Computed values

Formula & Space group & Case & Method & Remark & Result \\
\hline
reaction Ru(dmbd)(CO)3* → Ru(dmbd)(CO)2* + CO* on Al-terminated RuAl(100) precovered with 1.9 CH3CH(CH2)CH3 per nm² & - & 1.61 nm² cell, dmbd: 2,3-dimethylbutadiene & harmonic transition-state theory on rev-vdW-DF2 & this method missed its lab check on clean surfaces' barriers; the saddle has no imaginary mode on a rigid slab; any barrier to entering the layer is left out; may be too fast, as any rise to the separated fragments isn't counted & log10 of the reactive sticking coefficient at 300 °C, neglecting site blocking by the layer -0.1 \\
MgSe$_{8}$Zn$_{7}$ & F-43m & $\mathrm{Co_{Mg}}$, ordered phase of the alloy & r2SCAN with HSE06 band edges & this method missed its lab check & lower limit of the stable charge states -1 e \\
HZO & Pc & ($\mathrm{Si_{Hf}}$–$\mathrm{V_{O}}$) defect complex, on the O sublattice with 2 Hf and 1 Zr neighbours, average bond length 2.11 Å, total magnetization 1 μB for q = +1 and 0 μB for q = 0, in a metastable structure at q = +1 & DD-r2SCAN & it has rearranged away from the named sites; one charge is never the lowest (negative U); such values missed their lab check & emission linewidth at 0 K for electron capture by the +1 charge state 0.56 eV \\
clean Cu$_{2}$O(111) surface & - & Cl atom (in Cl3Si; bonded to Si, and to Cu of the surface) of reacted SiCl4 (split into Cl3Si (on Cu and O) and Cl (on Cu)), coverage = 0.81/nm2 & HSE06 ΔSCF on r2SCAN+rVV10 geometries & not checked against measurements; another termination may be more stable; the surface is metastable, as it has a lower form; includes a rearrangement of the slab; other products may be lower; less sure, as electrons probably drifted into a level that the hole pulls down & Cl 2p3/2 core-electron binding energy shift (ΔCEBE) relative to Cl bound to Si in an isolated SiCl$_{4}$ molecule -0.77 eV \\
Pca2₁ HfO$_{2}$ with 3.12% Y on cation sites and 1.56% H on anion sites & - & unstressed, one Hf$_{31}$YO$_{63}$H SQS, uniform polarization inversion, SA-type oxygen displacement across the cation planes, Pbcm structure on the path & r2SCAN+rVV10 & - & volume per cation at the transition state 32.44 Å³; computed bandgap energy (at the transition state) 4.90 eV \\
AlCTi$_{2}$ & P6$_{3}$/mmc & one P atom captured by the C monovacancy, phosphorus absorbed from gaseous P2 at a site bordered by 6 Ti, counting the cost of creating the vacancy by moving one C to its elemental phase & RPBE on rescaled r2SCAN geometries & not checked against measurements & E$_{sol}$ (no ZPE) 0.42 eV; solution energy including r2SCAN zero-point energy 0.48 eV \\
(101) face of low cristobalite (SiO$_{2}$) bearing 4.9 Cl atoms per nm² & - & etch step (*O)3SiCl + HF(g) + HF(g) → (*O)2SiClF + *OH + HF(g) (HF breaking the Si-O back bond, with a second HF as the proton's relay), 1.63 nm² surface cell & transition-state theory on r2SCAN+rVV10 & this method missed its lab check on barriers; the products lie above the transition state & log₁₀ of the surface reaction rate constant k (s⁻¹) from the adsorbed state at 25 °C -5.4; log₁₀ of the surface reaction rate constant k (s⁻¹) from the adsorbed state at 250 °C 1.9; log₁₀ of the surface reaction rate constant k (s⁻¹) from the adsorbed state at 600 °C 5.7 \\
Mn substitutional for Si at the C11b MoSi$_{2}$ (211) twin boundary & - & Si substitutional site, 1.2 Å off the boundary plane, 1 solute/0.85 nm² & DFT-r2SCAN & not checked against measurements & energy change on moving the solute from a substitutional site in bulk MoSi$_{2}$ to the segregation site -0.60 eV \\
a-In–Ga–Zn–O with cation ratio In:Ga:Zn = 2:3:1 & - & In atom (bonded to 6 O; 2.66 Å from the defect) at interstitial H (charge -1; as a hydroxyl; nearest metals Ga at 2.5 Å, In at 2.7 Å, Ga at 2.9 Å, In at 2.9 Å and Ga at 3.1 Å) & DFT-r2SCAN & not checked against measurements; a learned potential made the glass; metals trap two of the electrons, and in HSE06 such forms are almost never as stable as charge +1; without the cell's charged background, about 0.2 eV higher per unit of positive charge; with the core hole its sign may differ & initial-state ΔBE(In 1s) vs. the In mean in the defect-free film -0.17 eV; In 1s binding energy shift without final-state effects, relative to the same atom in the absence of the defect 0.06 eV \\
AlOs & Pm-3m & Cd diffusion via vacancies, substituting for Os, as a complex with a vacant Os site & DFT-r2SCAN & this method missed its lab check; an upper bound & activation energy of diffusion at a fixed vacancy concentration 2.79 eV \\
bismuth adatom on molybdenum (211) & - & - & transition-state theory on RPBE with r2SCAN+rVV10's prefactor & the same calculation in r2SCAN+rVV10 missed its lab check on barriers & adatom hop rate per path along the easy diffusion direction at 25 °C 830000 s⁻¹; adatom hop rate per path along the easy diffusion direction at 100 °C 1.4e+07 s⁻¹; adatom hop rate per path along the easy diffusion direction at 250 °C 3.7e+08 s⁻¹; adatom hop rate per path along the easy diffusion direction at 400 °C 2.3e+09 s⁻¹ \\
the reaction CH3OH* → CH2OH* + H* on Ir(111) precovered with 1.9 hfac per nm² & - & 1.61 nm² cell, hfac: hexafluoroacetylacetonate & rev-vdW-DF2 & this method missed its lab check on clean surfaces' barriers & E$_{TS}$ − E$_{IS}$, with the adsorbed reactant as initial state 0.95 eV; activation energy of the reverse reaction from the separately adsorbed products 0.90 eV \\
H interstitial near the amorphous SiO$_{2}$/monolayer MoS$_{2}$ interface & - & site 0.4 Å deep in the MoS$_{2}$ monolayer from interface 1, bound to 1 O (charge +1) or to 1 H (charge -1) & r2SCAN+rVV10 & one site in one model; shallow levels aren't counted; includes a wider rearrangement of the stack; the defect moves or rebonds away from this site; its depth differs with its charge & thermodynamically stable charge state for a Fermi energy at the VBM of single-layer MoS$_{2}$ 1 e; ground-state defect charge q with ε$_{F}$ at the monolayer MoS$_{2}$ conduction-band minimum -1 e \\
monoclinic HfO2 & P21/c & S on O's site next to W on Hf's site, charge -1, spin 3/2, on the O site with 3 Hf at a mean 2.08 Å, about C1 symmetry, nucleus: Hf with 7 O at 2.05 to 2.31 Å, 3.13 Å from the atom with the most spin & DD-PBE0 on HSE06 geometries & - & atomic spin population (Voronoi partitioning) 0.006 electrons \\
aluminum nitride & - & ($\mathrm{Ge_{Al}}$–$\mathrm{V_{Al}}$) defect complex, charge 0, spin 1, about C1 symmetry, nucleus: Al with 4 N at 1.87 to 1.90 Å, 3.17 Å from the atom with the most spin & DD-PBE0 on HSE06 geometries & the isotropic part lacks core polarization & ²⁷Al isotropic hyperfine coupling constant -13.9 MHz; ²⁷Al anisotropic hyperfine constant b (A∥ = a + 2b) 0.48 MHz \\
a-In–Ga–Zn–O with cation ratio In:Ga:Zn = 5:1:6 & - & Zn atom (bonded to 4 O; 2.07 Å from the defect) at an O vacancy (charge +2; the missing O was bonded to 4 Zn; nearest metals Zn at 2.0 Å, Zn at 2.1 Å, Zn at 2.1 Å, Zn at 2.3 Å and Ga at 3.3 Å) & DFT-r2SCAN & such values missed their lab check; a learned potential made the glass & nuclear quadrupole coupling constant C_Q of ⁶⁷Zn 29.5 MHz; asymmetry η$_{Q}$ of the quadrupole coupling tensor 0.53 \\
SiH2SiH2 adsorbed on Sc/Si-terminated ScSi(010) (axes c < a < b) & - & - & RPBE//rev-vdW-DF2 & the same calculation in rev-vdW-DF2 missed its lab check & energy of formation from SiH$_{4}$(g) and H$_{2}$(g) -0.94 eV \\
aqueous-phase oxidation of the Ge-Ge bond of Ge(OH)$_{3}$-GeH$_{3}$ (Ge cluster model) by PAA + HF & - & nonconcerted oxidation, 3 additional explicit H₂O, 1 M preformed etchant complex & r2SCAN-D4/SMD//B3LYP-D4 & this method missed its lab check & ΔG(separated reactants → reactant complex) at 25 °C 10.1 kJ mol⁻¹; first transition-state free energy referenced to the reactants at infinite separation (germanium–fluorine bond formation, 25 °C) 47.6 kJ mol⁻¹; Gibbs free energy of the first intermediate (adduct) relative to the separated reactants at 25 °C 9.4 kJ mol⁻¹; ΔG(TS2, 3 H transfers) vs. separated reactants at 25 °C 50.9 kJ mol⁻¹; ΔG of the second intermediate vs. separated reactants (adduct, 25 °C) 50.4 kJ mol⁻¹; relative Gibbs energy of the third transition state (Ge-O bond formation, 25 °C, separated reactants = 0) 73.1 kJ mol⁻¹ \\
Ag on Ni's site in amorphous Ni50Ta50 & - & mean over sites & DFT-r2SCAN & a learned potential made the glass & net Bader charge of Ag -0.78 e; V$_{B}$(Ag) 16.9 Å³; magnetic moment on Ag 0 μB; nearest-neighbor distance of Ag 2.46 Å \\
amorphous In-Ga oxide (In:Ga = 1:1) & - & Ga atom (bonded to 4 O; 3.22 Å from the defect) at interstitial H (charge -1; as H on metal; nearest metals In at 1.8 Å, In at 2.2 Å, In at 2.5 Å, Ga at 3.0 Å and Ga at 3.2 Å) & DFT-r2SCAN & such values missed their lab check; a learned potential made the glass; usually not the lowest form at this charge; the sign means little, as η is near 1 & ⁷¹Ga quadrupolar coupling constant C_Q 13.8 MHz; asymmetry η$_{Q}$ of the quadrupole coupling tensor 0.93 \\
C on Si's site near the interface of nitrided SiO2 on the polar faces of 4H-SiC & - & 0.9 Å into the amorphous SiO2 from interface 2, the C face, (000-1), of 4H-SiC against nitrided SiO2, at a site bonded to 1 C + 3 O & HISS & one site in one model; includes a wider rearrangement of the stack; not converged with the cell's size; its depth differs with its charge; the same calculation in HSE06 missed its lab check & defect effective U parameter centered on charge state +1 -0.26 eV \\
clean copper (110) surface & - & ordered monolayer of the carboxylic acid C9H18O2 (R-COOH → RCOO* + ½ H2, R = octyl), molecular coverage 4.46 nm⁻², 2 per periodic cell & optB88-vdW on rev-vdW-DF2 geometries & not checked against measurements; a thicker slab binds a little more weakly & ΔE$_{rxn}$ per molecule (vs uncoated surface + gas, negative if favourable) -2.10 eV \\
indium arsenide & - & $\mathrm{Cr_{In}}$, 1 × 10^20 defects per cm^3, each with charge +1 and 2 unpaired electrons, no phonon scattering by free carriers & HSE06 (partly with r2SCAN force constants) + T-matrix and Boltzmann transport & the same calculation in r2SCAN missed its lab check on dopants that give free carriers; leaves out scattering by the defect's spin or reorientation & κ$_{lat}$ at 300 K with the defects modeled as pure mass disorder 23.5 W/mK \\
amorphous Ga-Zn oxide (Ga:Zn = 2:1) & - & Ga atom (bonded to 5 O; 2.40 Å from the defect) at interstitial H (charge +1; as a hydroxyl; nearest metals Ga at 2.4 Å, Ga at 2.4 Å, Ga at 2.6 Å, Ga at 2.9 Å and Ga at 2.9 Å) & DFT-r2SCAN & not checked against measurements; a learned potential made the glass; includes a lasting rearrangement of the glass; without the cell's charged background, about 0.2 eV higher per unit of positive charge; with the core hole its sign may differ & initial-state ΔBE(Ga 1s) vs. the Ga mean in the defect-free film 0.34 eV; Ga 1s binding energy shift without final-state effects, relative to the same atom in the absence of the defect 0.18 eV \\